Computed values

* In2GaAlO6 (R3): r²SCAN directional harmonic mean hole mass ⟨1/m_h*⟩⁻¹ 1.642 mₑ
* W2IrPt (Pmm2), (100) in-plane biaxial strain of -1.5%: optB88-vdW DOS within ~0.2 eV of E_F 0.535 states/eV per atom, Fermi velocity averaged over the Fermi surface 4.970 10⁵ m/s, E_strained − E_unstrained 13.78 meV atom⁻¹, mean in-plane normal stress in the tension-positive convention -9.960 GPa
* NbTa (R-3m): GGA-PBEsol average volume per atom 18.0 Å^3/atom
* Cs2HgF4 (I4/mmm), (001) in-plane biaxial strain of +1.5%: PBE+D3(BJ) average volume per atom 22.9 Å^3/atom